At the MACE-MPA-0 (machine-learned potential) level, a (112̄0) slab of LiAgH₃ (#161) (thickness t = 7.5 Å) shows a surface energy per unit area of 0.3 J m⁻².
According to r²SCAN, a (0001) slab of hexagonal MoSi₂ (thickness t = 4.4 Å) has a surface energy per unit area of 2.2 J m⁻².
At the PBE level, a (112̄0) slab of ordered Cd₀.₅Zn₀.₅O (#156) (thickness t = 5.2 Å) shows a surface energy per unit area of 0.7 J m⁻².
At the r2SCAN+D3(BJ) level, a (110) slab of rock salt LaSe (thickness t = 8.5 Å) shows a surface energy per unit area of 1.2 J m⁻².
According to r²SCAN, a (110) slab of Mg₂Si (#225) (thickness t = 4.5 Å) has a surface energy per unit area of 0.8 J m⁻².
At the PET-MAD-S 1.6 (machine-learned potential) level, a (010) slab of ordered Hf₀.₅Ti₀.₅N (#12) (thickness t = 7.7 Å) shows a surface energy per unit area of 3.0 J m⁻².
According to PET-OMAD-S (machine-learned potential), a (112̄0) slab of GeSi₃C₃Sn (#156) (thickness t = 5.0 Å) has a surface energy per unit area of 1.3 J m⁻².
According to PET-OMat-S (machine-learned potential), the (11-20) surface of MnCu (R-3m) (7.7 Å film) (remark: not the ground state) has a surface energy per unit area of 1.7 J m⁻².
At the r²SCAN level, a (110) slab of PdSn₄ (#68) (thickness t = 8.4 Å) shows a surface energy per unit area of 0.5 J m⁻².
At the PBEsol level, the (10-10) surface of 2H-LiNbS2 (P63/mmc) (8.7 Å film) shows a surface energy per unit area of 1.6 J m⁻².
At the PBE level, a (101̄0) slab of dhcp Cu (thickness t = 4.5 Å) shows a surface energy per unit area of 1.3 J m⁻². As measured, Cu (fcc, Fm-3m) has a mean surface energy of 1.7 J/m².
According to PET-OMat-S (machine-learned potential), a (010) slab of ordered HfTa₀.₅Nb₀.₅C₂ (#12) (thickness t = 4.8 Å) has a surface energy per unit area of 3.3 J m⁻².